Computed values

Compound & Space group & Case & Method & Remark & Result \\
\hline
BaCa2P2 & P-3m1 & - & r2SCAN & - & magnetic moment per atom 0.00 μB/atom \\
monoclinic Y2Cu2O5 & C2/c & - & r2SCAN & - & mass density 5.19 g/cm3; E_hull (compound itself excluded from the hull) 78 meV per atom; cohesive energy of the solid 5.77 eV per atom \\
cubic LuTiFeCo & F-43m & - & r2SCAN & - & calculated band gap 0.00 eV \\
orthorhombic LiCrF3 & Cmmm & - & r2SCAN & - & calculated band gap 0.35 eV \\
LiCuF4 & P21/c & - & r2SCAN & - & calculated smallest direct gap 1.34 eV \\
orthorhombic CuBS2 & Pna21 & - & PBE & - & bulk elastic modulus 112 GPa \\
orthorhombic CsCdH3 & Pnma & - & r2SCAN & - & cell volume per atom 22.4 A^3/atom \\
trigonal LiTi2S4 & P-3m1 & - & r2SCAN & - & maximum local magnetic moment 0.62 μB; μ_0M_s 0.04 T; abs((N_↑ − N_↓)/(N_↑ + N_↓)) at E_F 6 %; lowest energy among non-FM spin configurations, referenced to FM 0.0 meV per magnetic atom \\
orthorhombic CoP & - & - & r2SCAN & - & maximum local magnetic moment 0.31 μB; μ_0M_s 0.15 T; abs((N_↑ − N_↓)/(N_↑ + N_↓)) at E_F 53 %; lowest energy among non-FM spin configurations, referenced to FM 7 meV per magnetic atom \\
orthorhombic GdPt2Ga5 & Immm & - & r2SCAN & the magnetic order is undecided & maximum local magnetic moment 7.06 μB; μ_0M_s 0.00 T; abs((N_↑ − N_↓)/(N_↑ + N_↓)) at E_F 0.0 %; lowest energy among non-FM spin configurations, referenced to FM -3 meV per magnetic atom \\
cubic Nb2Rh6B & Fm-3m & - & r2SCAN & - & formation energy per atom -0.57 eV per atom \\
rhombohedral CsCoFeO4 & R3 & - & HSE06 & - & calculated smallest direct gap 2.92 eV; mass density 3.73 g/cm3 \\
KAl2PS6 & I4cm & - & r2SCAN & - & magnetic moment per atom 0.00 μB/atom \\
CN2S2Cl2 & P2/c & - & r²SCAN+D4 & - & cell volume per atom 19.3 A^3/atom \\
monoclinic KBe2H5 & C2 & - & HSE06 & - & calculated band gap 5.93 eV \\
HfVCo2 & Fm-3m & - & r2SCAN & - & maximum local magnetic moment 1.35 μB; μ_0M_s 0.66 T; abs((N_↑ − N_↓)/(N_↑ + N_↓)) at E_F 68 %; lowest energy among non-FM spin configurations, referenced to FM 46 meV per magnetic atom \\
cubic AcAuSn & F-43m & - & r2SCAN & - & calculated band gap 0.00 eV \\
cubic Ta2MoOs & Fm-3m & - & phonons alone in PBEsol, at 300 K & - & electron λ_mfp(300 K) 28.6 nm \\
RbAs & P212121 & start: r²SCAN & GW (G0W0@r²SCAN) & - & calculated band gap 1.67 eV \\
tetragonal MgTiNi2Sb2 & I-42d & - & r2SCAN & - & magnetic moment per atom 0.00 μB/atom \\
monoclinic Rb2Al2Se3S & Cm & - & r²SCAN+rVV10 & - & magnetic moment per atom 0.00 μB/atom \\
NaSrAs & F-43m & - & r²SCAN+rVV10 & - & mass density 3.35 g/cm3; cohesive energy of the solid 3.08 eV per atom \\
hexagonal Zr5Sn3C & P63/mcm & - & PBEsol & - & formation energy per atom -0.77 eV per atom \\
orthorhombic InGaSiS4 & I222 & - & r2SCAN & - & magnetic moment per atom 0.00 μB/atom \\